DFT results

hexagonal chromium disilicide, tantalum incorporated on the chromium sublattice (Ta$_\text{Cr}$), 1 of 9 replaced
functional: DFT (r2SCAN)
net spin moment of the cell: 0.938 μB
largest spin moment on one atom: 0.332 μB

Mo$_{2}$Se$_{3}$Te in Imm2, bismuth incorporated on the molybdenum sublattice (Bi$_\text{Mo}$) (site 2 of 3), Bi doping level: 12.5%
functional: DFT-LDA
remark: doubtful
net spin moment of the cell: 0.012 μB
largest spin moment on one atom: 0.004 μB

chalcopyrite AgInS2 in I-42d, Zr substituting for In, 25% Zr
functional: DFT (PBEsol)
remark: doubtful: the moment doesn't fit the electron count, so bands are partly filled on this k-mesh
net spin moment of the cell: 0.624 μB
largest spin moment on one atom: 0.229 μB

Sr$_{2}$Au$_{2}$PAs in P$\bar{6}$m2, neutral gold vacancy defect (Vac$_\text{Au}$) (next to 3 As), 24-site supercell
functional: DFT (r2SCAN)
remark: doubtful
net spin moment of the cell: 0.257 μB
largest spin moment on one atom: 0.029 μB

B1 aluminum nitride, molybdenum incorporated on the aluminum sublattice (Mo$_\text{Al}$), 1 of 27 replaced
functional: DFT-LDA
net spin moment of the cell: 3 μB
largest spin moment on one atom: 2.462 μB

Ge$_{3}$SiC$_{4}$ in P$\bar{6}$m2, neutral germanium vacancy defect (Vac$_\text{Ge}$) (site 1 of 2), 32-site supercell
functional: optB88-vdW
remark: doubtful: the moment doesn't fit the electron count, so bands are partly filled on this k-mesh
net spin moment of the cell: 1.88 μB
largest spin moment on one atom: 0.259 μB

B$_{8}$PAs$_{6}$Sb in Cm, neutral arsenic vacancy defect (Vac$_\text{As}$) (site 4 of 6), 32-site supercell
functional: DFT-LDA
remark: doubtful: the moment doesn't fit the electron count, so bands are partly filled on this k-mesh
net spin moment of the cell: 0.770 μB
largest spin moment on one atom: 0.051 μB

molybdenum oxytrichloride in C2, phosphorus incorporated on the oxygen sublattice (P$_\text{O}$), 1 of 6 replaced
functional: DFT (r2SCAN)
net spin moment of the cell: 5 μB

Gd2O3 in Ia-3, H substituting for O, 1 in 24
functional: DFT (r2SCAN)
net spin moment of the cell: 113 μB
largest spin moment on one atom: 6.969 μB

Cd2HgZn3S6 in P3m1, Cu substituting for Zn (site 1 of 3), 1 in 12
functional: DFT (PBEsol)
remark: doubtful: the moment doesn't fit the electron count, so bands are partly filled on this k-mesh
net spin moment of the cell: 0.552 μB
largest spin moment on one atom: 0.172 μB

BaCaMnTe$_{3}$ in Cmcm, arsenic incorporated on the tellurium sublattice (As$_\text{Te}$) (6-fold site), 1 of 18 replaced
functional: DFT (r2SCAN)
remark: not the ground state
net spin moment of the cell: 29 μB
largest spin moment on one atom: 4.439 μB

Ag2AuVS4 in I-42m, neutral V-on-Au antisite, 32-atom cell
functional: hybrid DFT (HSE06)
net spin moment of the cell: 4 μB
largest spin moment on one atom: 1.895 μB

monoclinic Ga2S3 in Cc, Bi substituting for S (site 2 of 3), 1 in 18
functional: vdW-DF2
remark: doubtful
net spin moment of the cell: 0.333 μB
largest spin moment on one atom: 0.219 μB

Sc$_{3}$InN$_{4}$ in Cmmm, carbon incorporated on the nitrogen sublattice (C$_\text{N}$) (site 3 of 4), 1 of 16 replaced
functional: N12
remark: doubtful
net spin moment of the cell: 0.459 μB
largest spin moment on one atom: 0.121 μB

Sc$_{3}$In$_{3}$Ga$_{2}$N$_{8}$ in P2/m, neutral scandium vacancy defect (Vac$_\text{Sc}$) (site 2 of 2), 32-site supercell
functional: LDA (VWN)
remark: doubtful: the moment doesn't fit the electron count, so bands are partly filled on this k-mesh
net spin moment of the cell: 0.660 μB
largest spin moment on one atom: 0.050 μB

In2GaAl2N5 in I-4m2, neutral Al vacancy, 50-atom cell
functional: DFT (r2SCAN)
net spin moment of the cell: 3 μB
largest spin moment on one atom: 0.610 μB

antiferrodistortive strontium titanate, potassium incorporated on the strontium sublattice (K$_\text{Sr}$), 1 of 8 replaced
functional: DFT (r2SCAN)
remark: doubtful: the moment doesn't fit the electron count, so bands are partly filled on this k-mesh
net spin moment of the cell: 0.572 μB
largest spin moment on one atom: 0.036 μB

wolframite-type gallium tantalate, lutetium incorporated on the tantalum sublattice (Lu$_\text{Ta}$), 1 of 8 replaced
functional: DFT (PBEsol)
remark: doubtful: two programs disagree under PBEsol
net spin moment of the cell: 2 μB

Mn$_{2}$GeI$_{6}$ in P$\bar{3}$1m, neutral copper interstitial (Cu$_\text{i}$), 27-site supercell
functional: DFT-LDA
remark: not the ground state
net spin moment of the cell: 29 μB
largest spin moment on one atom: 4.186 μB

zinc sulfide in P3m1, tantalum incorporated on the zinc sublattice (Ta$_\text{Zn}$) (site 2 of 8), 1 of 24 replaced
functional: DFT (PBEsol)
remark: doubtful: the moment doesn't fit the electron count, so bands are partly filled on this k-mesh
net spin moment of the cell: 1.5 μB
largest spin moment on one atom: 0.686 μB

Hf$_{3}$Fe$_{2}$Cu in P4/mmm, platinum incorporated on the iron sublattice (Pt$_\text{Fe}$), 1 of 8 replaced
functional: DFT (r2SCAN)
remark: doubtful
net spin moment of the cell: 2.07 μB
largest spin moment on one atom: 1.340 μB

digallium pentatelluride in I4/m, copper incorporated on the tellurium sublattice (Cu$_\text{Te}$) (4-fold site), 1 of 20 replaced
functional: r2SCAN+rVV10
net spin moment of the cell: 1 μB
largest spin moment on one atom: 0.239 μB

GaAl$_{2}$N$_{3}$ in P31m, neutral nitrogen vacancy defect (Vac$_\text{N}$) (next to 4 Al), 36-site supercell
functional: r2SCAN+D4
net spin moment of the cell: 1 μB
largest spin moment on one atom: 0.053 μB

Li$_{3}$ScB$_{2}$O$_{6}$ in P2$_{1}$/c, arsenic incorporated on the oxygen sublattice (As$_\text{O}$) (site 3 of 3), 1 of 24 replaced
functional: DFT-LDA
net spin moment of the cell: 1 μB
largest spin moment on one atom: 0.596 μB